compound, system, theory, remark, lower limit of log10 r_uptake(Pt(111)) − log10 r_uptake(SiO₂) at 150 °C, upper limit of log10(R_Pt(111)/R_SiO₂) for uptake at 150 °C
bare Pt(111) surface relative to amorphous SiO₂ with 4.1 OH nm⁻², "initial uptake of bis(acetylacetonato)dicarbonylruthenium with no inhibitor, precursor pressure at the surface 10 Pa", transition-state theory on r²SCAN+rVV10 (no better than guessing on published processes), "this method missed its lab check on sticking probabilities; first steps on ideal surfaces, not a film's selectivity; one patch of a glass that a learned potential made; the limits are for a further step that takes 1 s or no time; the slab has a lower form; this approach missed its lab check on selectivity; uptake on Pt(111) may be too high; uptake on SiO2 is rough", 5.9, 11.0